DFT results

1. low-density a-InGaZnO₄ model with ρ = 5.53 g·cm⁻³, In atom (with a share of the trapped electrons; neighbours O at 2.10, 2.11, 2.48 and 2.49 Å; H at 1.95 Å; nearest metal In at 2.77 Å; 1.43 Å from the defect) at an O vacancy holding one H (charge -1; as H on metal; the missing O was bonded to 2 In and 1 Ga; nearest metals In at 1.4 Å, In at 2.1 Å, Ga at 2.7 Å, Ga at 3.2 Å and Zn at 3.2 Å): r2SCAN ΔSCF (remark: not checked against measurements; a learned potential made the glass; it may ionize in a larger cell; metals trap two of the electrons, and in HSE06 such forms are almost never as stable as charge +1; without the cell's charged background, about 0.2 eV higher per unit of positive charge) core-electron binding energy shift ΔCEBE of In 3d from the In mean in the defect-free film -0.51 eV
2. SiO₂(101) surface (α-cristobalite) bearing 4.9 OH/nm² as single silanols, reaction O-HfI3* + H2O + H2O → O-HfI2(OH)* + HI + H2O (co-reactant's ligand exchange; following O-H* + HfI4 → O-HfI3* + HI; the grafted Hf is bonded to one O and one OH of the surface), cell cross-section 1.63 nm² parallel to the surface: RPBE//r2SCAN+rVV10 (remark: r2SCAN+rVV10 missed its lab check on barriers; the saddle covers only part of the step; the saddle may be that of another motion) transition-state energy relative to the adsorbed state 0.72 eV, transition state energy with respect to the isolated reactants -0.01 eV, E_a,overall incl. desorption (largest energy increase from any state to a later one) 0.72 eV